Simulation summary

[DFT (r2SCAN)] Ti14Nb5O4N17 (space group P3m1): D_calc = 5.87 g/cc, decomposition energy (negative if stable) = 70 meV/atom, cohesive energy per atom = 6.69 eV per atom, DOS at the Fermi level = 0.39 per eV per atom